{"compound": "trigonal NaBaLaBr6", "space_group": "P3, no. 143", "method": "HSE06", "remark": "without LO-TO splitting", "top optical phonon [cm⁻¹]": 140}